DFT results

Sn3TlAuK4 in Cc; DFT-r2SCAN; crystal density 4.43 g/cm³; E_compound − E_competing phases 66 meV per atom; atomisation energy per atom 2.39 eV per atom
Mn4B3 in C2/c; DFT-PBE; crystal density 6.98 g/cm³; E_compound − E_competing phases 86 meV per atom; atomisation energy per atom 5.27 eV per atom; N(E_F) 0.85 per eV per atom
TiLiB4 in P6/mmm; DFT-r2SCAN; ΔH_f -0.6 eV per atom
RuCoBa2O6 in I4/mmm; DFT-r2SCAN; largest local moment 2.78 Bohr magnetons; magnetization 0.00 T; lowest energy among non-FM spin configurations, referenced to FM -70 meV per magnetic atom
NiBaGe in Pnma; r2SCAN+rVV10; magnetization M 0.0 μB per atom
ThCm2O5 in R-3m; DFT-r2SCAN; ΔH_f -3.7 eV per atom
KGdCu2As2 in P-3m1; DFT-r2SCAN; ΔH_f -0.8 eV per atom
BaCo2O6C in P1; r2SCAN+U; largest local moment 2.61 Bohr magnetons; magnetization 0.00 T; lowest energy among non-FM spin configurations, referenced to FM -5 meV per magnetic atom